First-principles data

r2SCAN+rVV10 predicts that the etch step (*O)SiF3 + HF(g) + H2O(g) → *OH + H2O(g) + SiF4(g) (HF breaking the last Si-O back bond, with H2O as the proton's relay; once the site has reacted with 2 HF) on α-cristobalite SiO2(101) with 4.9 F per nm² (1.63 nm² cell) (remark: the saddle covers only a later part of the step; charges from the smooth valence density) has a Bader charge of the reacting Si atom at the transition state of 3.30 e and a Bader charge of the reacting F atom at the transition state of -0.84 e.

r2SCAN+rVV10 gives the reaction N-SiH2(NEt2)* + NH2 → N-SiH(NEt2)* + NH3 (hydrogen abstraction by a radical; following N-H* + SiH2(NEt2)2 → N-SiH2(NEt2)* + HNEt2; the grafted Si is bonded to one NH of the surface) on β-Si$_3$N$_4$(0001) surface with 6.0 NH$_2$/nm² and 6.0 NH/nm² (1.50 nm² surface cell) (remark: charges from the smooth valence density) a Bader charge of the reacting Si atom at the transition state of 2.81 e, a Bader charge of the reacting H atom at the transition state of -0.50 e and a Bader charge of the reacting N atom at the transition state of -0.94 e.